Calculated properties

- Fe6Al2B (P-62m), neutral Fe vacancy defect (13-fold site), 27-atom cell: HSE06 hybrid DFT density of states within about 0.4 eV of the Fermi energy 0.253 states/eV per atom, near-EF spin polarization -45.74 %, net magnetic moment of the simulation cell (spin only) 44.16 Bohr magnetons, maximum atom-resolved spin moment 2.933 Bohr magnetons